Simulation summary

We ran r²SCAN+rVV10 on trigonal TaMoSSe3 (P3m1) (ε_biax = +1% in the (0001) plane) and found that its density of states within about 0.2 eV of the Fermi level is 0.421 states/eV per atom. We ran PBE+D3(BJ) on trigonal GaSbBr (P-3m1) and found that its density of states within about 0.2 eV of the Fermi level is 0.400 states/eV per atom. We ran PBEsol on rhombohedral In2NAs (R3m) (+1% [0001] uniaxial strain) and found that its density of states within about 0.2 eV of the Fermi level is 0.159 states/eV per atom, its energy relative to the unstrained cell is 0.781 meV/atom and its uniaxial stress, positive in tension is 1.201 GPa. When orthorhombic Si3CGe2 (Imm2) (+4.5% biaxial strain parallel to (001), zero out-of-plane strain) is calculated with rSCAN, the density of states within about 0.2 eV of the Fermi level is 0.061 states/eV per atom. We ran WC on tetragonal RhCuAl2 (P4/mmm) (ε_biax = -2% in the (001) plane) and found that its density of states within about 0.2 eV of the Fermi level is 0.284 states/eV per atom and its mean Fermi velocity is 7.455 10⁵ m/s. We ran PBEsol on ScZnGe (P-62m) and found that its density of states within about 0.2 eV of the Fermi level is 0.791 states/eV per atom. We ran BLYP on L21 Ni2MnSn (+1.6% biaxial strain parallel to (111), zero out-of-plane strain) and found that its density of states within about 0.2 eV of the Fermi level is 0.653 states/eV per atom, its mean Fermi velocity is 4.417 10⁵ m/s, its spin polarisation near the Fermi level is -28.52 % and its largest spin moment on one atom is 3.623 μB. We ran r²SCAN+rVV10 on tetragonal Sr2BiNbO6 (P4/mmm) and found that its density of states within about 0.2 eV of the Fermi level is 0.131 states/eV per atom. We ran LAK on tetragonal PbSnO2S (P4/mmm) (remark: doubtful) and found that its density of states within about 0.2 eV of the Fermi level is 0.021 states/eV per atom. We ran PBEsol on HfMoN2 (P-6m2) (-1.6% uniaxial strain along [1-100]) and found that its density of states within about 0.2 eV of the Fermi level is 0.425 states/eV per atom, its energy relative to the unstrained cell is 1.609 meV/atom and its uniaxial stress, positive in tension is -2.251 GPa. When monoclinic TiPtNi2Si4 (Pm) (pressurized to 10 GPa) is calculated with LDA, the density of states within about 0.2 eV of the Fermi level is 0.529 states/eV per atom. We ran PBE on tetra-auricupride (AuCu) and found that its density of states within about 0.2 eV of the Fermi level is 0.295 states/eV per atom, its mean Fermi velocity is 9.391 10⁵ m/s, its shear modulus (Hill average) is 35.74 GPa, its Young's modulus (Hill average) is 98.88 GPa, its elastic constant C11 is 191.4 GPa and its elastic constant C12 is 113.6 GPa. In experiments on AuCu (fcc, Fm-3m), the Young's modulus is 102.97 GPa (polycrystal). When NbSi3C2Ge2 (P3m1) is calculated with PBE, the density of states within about 0.2 eV of the Fermi level is 0.274 states/eV per atom. We ran rev-vdW-DF2 on tetragonal ZrSnTe (P4/nmm) (remark: doubtful) and found that its density of states within about 0.2 eV of the Fermi level is 0.209 states/eV per atom. When CrSi2-type TaGe2 (+1.5% [0001] uniaxial strain) is calculated with PBEsol, the density of states within about 0.2 eV of the Fermi level is 0.404 states/eV per atom and the uniaxial stress, positive in tension is 5.721 GPa. We ran LDA on orthorhombic MoAg (Cmmm) (ε_biax = +0.8% in the (001) plane) and found that its density of states within about 0.2 eV of the Fermi level is 0.698 states/eV per atom, its mean Fermi velocity is 5.703 10⁵ m/s, its energy relative to the unstrained cell is 2.308 meV/atom and its mean in-plane stress, positive in tension is 3.081 GPa. We ran r²SCAN+rVV10 on monoclinic CoNi3Ge2Si2 (Pm) (uniaxially strained by +1.5% along [001], zero transverse strain) and found that its density of states within about 0.2 eV of the Fermi level is 0.291 states/eV per atom. When cubic ScBi (Fm-3m) (pressurized to 16 GPa) is calculated with PBEsol, the density of states within about 0.2 eV of the Fermi level is 0.188 states/eV per atom and the mean Fermi velocity is 7.474 10⁵ m/s. When orthorhombic Nb3Si4As2 (C222) is calculated with PBEsol, the density of states within about 0.2 eV of the Fermi level is 0.332 states/eV per atom. We ran PBE on orthorhombic AlW6 (Fmmm) and found that its density of states within about 0.2 eV of the Fermi level is 0.487 states/eV per atom. We ran PBEsol on monoclinic CoNiGeSi (P2_1) (ε_biax = +1.5% in the (010) plane) and found that its density of states within about 0.2 eV of the Fermi level is 0.456 states/eV per atom, its energy relative to the unstrained cell is 4.515 meV/atom and its mean in-plane stress, positive in tension is 4.174 GPa. When monoclinic Pt4GeSi3 (Pm) is calculated with PBE, the density of states within about 0.2 eV of the Fermi level is 0.246 states/eV per atom. When rhombohedral Ca3Pt3CdPb (R-3m) is calculated with PBEsol, the density of states within about 0.2 eV of the Fermi level is 0.430 states/eV per atom. When orthorhombic Ti3Sn (Cmcm) is calculated with PBEsol, the density of states within about 0.2 eV of the Fermi level is 0.928 states/eV per atom.